Computed values

crystal  space group  case  functional  result
Mg2ZnSe2S  Cmc21  S vacancy  HSE06  transition level ε(2+/0) measured from the VBM 1.78 eV; transition level ε(2+/0) measured down from the CBM 1.75 eV; transition level ε(0/-) measured from the VBM 3.45 eV; transition level ε(0/-) measured down from the CBM 0.09 eV
ordered CuGaSe₀.₅S₁.₅  C2  missing selenium atom (v_Se), defect formation energy minimized over growth conditions  r²SCAN with HSE06 band edges  formation energy E_f of the defect with charge +2 for a Fermi level at the top of the valence band 1.36 eV; formation energy E_f of the defect with charge +1 for a Fermi level at the top of the valence band 2.52 eV; formation energy E_f of the defect with charge 0 for a Fermi level at the top of the valence band 1.78 eV; formation energy E_f of the defect with charge -1 for a Fermi level at the top of the valence band 3.31 eV; formation energy E_f of the defect with charge -2 for a Fermi level at the top of the valence band 5.01 eV
BaAgP₀.₂₆₇Bi₀.₇₃₃  P6₃/mmc  random-alloy phase  r²SCAN+rVV10  cell volume per atom 30.9 Å^3/atom
Cu₂MgSnTe₄  I4̄2m  antimony atom occupying a tin lattice site (Sb_Sn)  r²SCAN+rVV10 with HSE06 band edges  luminescence band width at 300 K for capture of an electron by the defect with charge +1 0.18 eV